Computed values

We ran r²SCAN on the N_{i}–N_{i} center in monoclinic hafnium oxide (P21/c, monoclinic) (charge +2, at a 3-fold site of O, C1 symmetry, local vibrational mode: the 4th highest of 4) (remark: its lab check passed, but had no case like this) and found that its ¹⁴N → ¹⁵N isotope shift of the harmonic frequency with both defect N atoms substituted is -15.2 cm^-1.